Calculated properties

* Sc2ZnIn3 (Fmmm): r²SCAN intensity reflection coefficient at 450 nm 50 %, intensity reflection coefficient at 550 nm 52 %, intensity reflection coefficient at 633 nm 55 %, intensity reflection coefficient at 650 nm 55 %
* CaYIn2 (P4/mmm): r²SCAN intensity reflection coefficient at 450 nm 64 %, intensity reflection coefficient at 550 nm 62 %, intensity reflection coefficient at 633 nm 59 %, intensity reflection coefficient at 650 nm 59 %